Computed values

Within DFT (r2SCAN), NbW2Mo3 [Cmmm, no. 65] is found to have an enthalpy of formation of -0.05 eV/atom.